DFT results

calcium fluoride (space group Fm-3m), H–La complex (H(i)–La(Ca)), in its lowest form at each charge / HSE06 (remark: not checked against measurements) / lowest principal value of the force dipole tensor at defect charge q = 0 (positive when it dilates the crystal) 5.7 eV / median of the three elastic dipole tensor eigenvalues for the defect with charge 0 (positive when the crystal tends to expand) 7.2 eV / largest principal value of the elastic dipole tensor in charge state 0 (positive for lattice expansion) 7.2 eV
c-boron nitride, vacancy–Mg complex (V(N)–Mg(B)), in its lowest form at each charge / HSE06 (remark: not checked against measurements) / minimum eigenvalue of the elastic dipole tensor P(q = +1), electron chemical potential at the VBM (positive for a defect that expands the host) 11.8 eV / middle of the three eigenvalues of the elastic dipole P, charge state q = +1, Fermi level pinned at the VBM, P > 0 for expansion 23.2 eV / largest elastic dipole eigenvalue at charge +1, Fermi energy at the valence-band maximum (positive if the lattice expands) 23.2 eV
gallium(III) arsenide, vacancy–Sn complex (V(Ga)–Sn(Ga)), in its lowest form at each charge / r²SCAN / minimum eigenvalue of the elastic dipole tensor P(q = -1), electron chemical potential at the VBM (positive for a defect that expands the host) -6.1 eV / middle of the three eigenvalues of the elastic dipole P, charge state q = -1, Fermi level pinned at the VBM, P > 0 for expansion -0.4 eV / largest elastic dipole eigenvalue at charge -1, Fermi energy at the valence-band maximum (positive if the lattice expands) 0.2 eV
silicon, S–Ga complex (S(Si)–Ga(Si)), in its lowest form at each charge / DD-r2SCAN / lowest principal value of the force dipole tensor at defect charge q = 0 (positive when it dilates the crystal) -1.3 eV / median of the three elastic dipole tensor eigenvalues for the defect with charge 0 (positive when the crystal tends to expand) 2.3 eV / largest principal value of the elastic dipole tensor in charge state 0 (positive for lattice expansion) 2.3 eV
cubic yttrium(III) oxide (space group Ia-3), Sc substituting for Y, in its lowest form at each charge / DD-r2SCAN (remark: the supercell may bias an open shell's anisotropy; not checked against measurements) / minimum eigenvalue of the elastic dipole tensor P(q = +1), electron chemical potential at the VBM (positive for a defect that expands the host) -7.5 eV / middle of the three eigenvalues of the elastic dipole P, charge state q = +1, Fermi level pinned at the VBM, P > 0 for expansion -5.9 eV / largest elastic dipole eigenvalue at charge +1, Fermi energy at the valence-band maximum (positive if the lattice expands) -3.5 eV
monoclinic HfO2 (space group P21/c), Lu on Hf's site next to Nb on Hf's site, in its lowest form at each charge / DD-r2SCAN (remark: the supercell may bias an open shell's anisotropy; not checked against measurements) / minimum eigenvalue of the elastic dipole tensor P(q = -1), electron chemical potential at the VBM (positive for a defect that expands the host) 3.0 eV / middle of the three eigenvalues of the elastic dipole P, charge state q = -1, Fermi level pinned at the VBM, P > 0 for expansion 4.1 eV / largest elastic dipole eigenvalue at charge -1, Fermi energy at the valence-band maximum (positive if the lattice expands) 8.5 eV
monoclinic gallia, Ca–C complex (Ca(Ga)–C(O)), in its lowest form at each charge / HSE06 (remark: the supercell may bias an open shell's anisotropy; not checked against measurements) / lowest principal value of the force dipole tensor at defect charge q = 0 (positive when it dilates the crystal) 9.0 eV / median of the three elastic dipole tensor eigenvalues for the defect with charge 0 (positive when the crystal tends to expand) 20.1 eV / largest principal value of the elastic dipole tensor in charge state 0 (positive for lattice expansion) 20.9 eV
alpha-Al2O3 (space group R-3c), Ca on Al's site next to N on O's site, in its lowest form at each charge / DD-r2SCAN (remark: not checked against measurements) / lowest principal value of the force dipole tensor at defect charge q = 0 (positive when it dilates the crystal) 18.5 eV / median of the three elastic dipole tensor eigenvalues for the defect with charge 0 (positive when the crystal tends to expand) 23.2 eV / largest principal value of the elastic dipole tensor in charge state 0 (positive for lattice expansion) 32.4 eV
wurtzite AlN (space group P63mc), Be on Al's site next to O on N's site, in its lowest form at each charge / DD-r2SCAN (remark: not checked against measurements) / lowest principal value of the force dipole tensor at defect charge q = 0 (positive when it dilates the crystal) -7.7 eV / median of the three elastic dipole tensor eigenvalues for the defect with charge 0 (positive when the crystal tends to expand) -7.6 eV / largest principal value of the elastic dipole tensor in charge state 0 (positive for lattice expansion) -0.9 eV
zinc(II) oxide, Tc substituting for Zn, in its lowest form at each charge / HSEsol (remark: not checked against measurements) / minimum eigenvalue of the elastic dipole tensor P(q = +1), electron chemical potential at the VBM (positive for a defect that expands the host) 4.3 eV / middle of the three eigenvalues of the elastic dipole P, charge state q = +1, Fermi level pinned at the VBM, P > 0 for expansion 10.7 eV / largest elastic dipole eigenvalue at charge +1, Fermi energy at the valence-band maximum (positive if the lattice expands) 14.4 eV
HZO (space group Pc), vacancy–La complex (V(O)–La(Hf)), an ordered alloy, in its lowest form at each charge / HSE06 (remark: the supercell may bias an open shell's anisotropy; not checked against measurements) / lowest principal value of the force dipole tensor at defect charge q = 0 (positive when it dilates the crystal) 9.8 eV / median of the three elastic dipole tensor eigenvalues for the defect with charge 0 (positive when the crystal tends to expand) 12.5 eV / largest principal value of the elastic dipole tensor in charge state 0 (positive for lattice expansion) 14.5 eV
zinc-blende ZnS (space group F-43m), Na on Zn's site next to Na on Zn's site, in its lowest form at each charge / DD-r2SCAN (remark: not checked against measurements) / lowest principal value of the force dipole tensor at defect charge q = 0 (positive when it dilates the crystal) 3.4 eV / median of the three elastic dipole tensor eigenvalues for the defect with charge 0 (positive when the crystal tends to expand) 13.7 eV / largest principal value of the elastic dipole tensor in charge state 0 (positive for lattice expansion) 15.0 eV